Calculated properties

Q: What does r2SCAN+rVV10 give for m-phase ZrO₂ with P21/c symmetry (pinned to the (011) surface mesh of the polar phase at -3% biaxial strain, own lowest-energy film orientation)?
A: The effective coordination number of Zr is 6.5, the mean bond length of Zr is 2.138 Å, the effective coordination number of O is 3.4 and the mean bond length of O is 2.141 Å.